r2SCAN gives CsKAs (space group #166) a heat of formation of -0.49 eV atom⁻¹.
r2SCAN gives PbNd₃Sn₃TaO₁₄ (space group #4) a heat of formation of -2.62 eV atom⁻¹.
r²SCAN+rVV10 predicts that HgTaS2 (space group R-3m) has a heat of formation of -0.87 eV atom⁻¹.
r2SCAN predicts that Ba₁₃GeO₁₄ (space group #11) has a heat of formation of -2.67 eV atom⁻¹.
r²SCAN+rVV10 predicts that thallium metaniobate (TlNbO₃) (space group #99) has a heat of formation of -2.33 eV atom⁻¹.
r2SCAN gives Nb₁₂Sn₂GeSb (space group #202) a heat of formation of -0.29 eV atom⁻¹.
r²SCAN+rVV10 gives CaY₃Te₃I₂ (space group #156) a heat of formation of -1.63 eV atom⁻¹.
r2SCAN predicts that TiV₂O₇ (space group #205) has a heat of formation of -2.75 eV atom⁻¹.